According to GGA-PBEsol, a 2D sheet of ordered ZrSe1.5Te0.5 (at the lattice parameters of W2Se3Te) (remark: doubtful) has a vacuum work function of 4.90 eV.

According to GGA-PBE, rhombohedral ordered LiTa0.5Nb0.5O3 in R3 (under biaxial strain of +1% in the (0001) plane) (remark: doubtful) has a CBM effective mass of 1.40 mₑ.

At the MACE-MPA-0 (machine-learned potential) level, Ti4Co7Ge6 in Im-3m (+4.5% shear strain between [110] and [001]) shows an energy difference ΔE with respect to the unstrained lattice of 8.433 meV/atom and a shear stress component of 4.522 GPa.

At the r2SCAN meta-GGA level, trigonal InN3ScY in P3m1 (uniaxial [0001] strain of -3%, laterally clamped) shows a CBM effective mass of 0.50 mₑ.